First-principles data

Crystal & Space group & Case & Functional & Remark & Result \\
\hline
tetragonal Ru$_{2}$CuO$_{6}$ & No. 136 & neutral V$_\text{Cu}$, 36 atoms/cell & r2SCAN meta-GGA & - & mean outward shift of the defect site's first shell of neighbours 0.112 Å; largest shift of a host atom 0.134 Å \\
trigonal TiPtSe$_{3}$Te & No. 156 & neutral V$_\text{Se}$ (site 1 of 3), 24 atoms/cell & vdW-DF & doubtful: the average over energy may be far from the value at the Fermi level itself, and can even change the other way & density of states within about 0.4 eV of the Fermi level 0.492 states/eV per atom \\
tetragonal La$_{2}$Pd$_{4}$InSi$_{3}$ & No. 115 & neutral V$_\text{La}$, 30 atoms/cell & r2SCAN+SOC & - & density of states within about 0.4 eV of the Fermi level 0.517 states/eV per atom \\
Ag2In2Se3Te & C2 & Ga substituting for In, 1 in 8 & HSE06 hybrid DFT & - & calculated widest gap near the Fermi level 1.003 eV; calculated gap between filled and empty levels 1.003 eV \\
trigonal Au$_{5}$In$_{2}$Sb$_{2}$ & No. 164 & (10$\bar{1}$1) facet, 13.7-Å-thick slab & r2SCAN meta-GGA & - & density of states within about 0.2 eV of the Fermi level 0.420 states/eV per atom \\
tetragonal IrPd$_{2}$Zn$_{5}$ & No. 139 & (1 0 0) facet, 5.8-Å-thick slab & r2SCAN meta-GGA & - & work function 4.59 eV \\
Rh2NiSn & Fm-3m & (110) surface, 8.6 Å film & optPBE-vdW & doubtful: it includes the strain energy of another functional's geometry & surface energy 1.47 J/m² \\
Heusler TiCo$_{2}$Al & - & Ir$_\text{Co}$, on 1 of 16 sublattice sites & rMS-RPBEl & doubtful: it includes the strain energy of another functional's geometry & substitution energy -0.83 eV \\
monoclinic TlHfS$_{2}$Cl & No. 11 & (0 1 0) facet, 12.8-Å-thick slab & MS1 & - & electron affinity 4.19 eV \\
trigonal Hf$_{3}$Zr$_{2}$TaN$_{6}$ & No. 156 & O$_\text{N}$ (site 5 of 6), on 1 of 24 sublattice sites & r2SCAN meta-GGA & - & density of states within about 0.4 eV of the Fermi level 0.275 states/eV per atom \\
infinite-layer SrCuO2 & P4/mmm & Mg substituting for Sr, 1 in 8 & HSE06 hybrid DFT & doubtful: it includes the strain energy of another functional's geometry & substitution energy 1.91 eV \\
orthorhombic ZrCoSi & No. 62 & (0 1 0) facet, 7.6-Å-thick slab & r2SCAN meta-GGA & - & work function 4.22 eV \\